Calculated properties

formula  case  theory  remark  reduction of the lattice thermal conductivity at 300 K [%]  added thermal resistivity at 300 K [m K/kW]
bixbyite indium oxide  Se atom occupying an O lattice site (Se_O), 1E20 defects/cm3 of charge +4, Se shifted off its lattice site (interstitial-like, adjacent vacancy), phonon scattering by carriers not included  HSE06 (partly with r2SCAN force constants) + T-matrix and Boltzmann transport  the same calculation in r2SCAN missed its lab check on dopants that give free carriers; the defect's scattering is probably a little low  50  78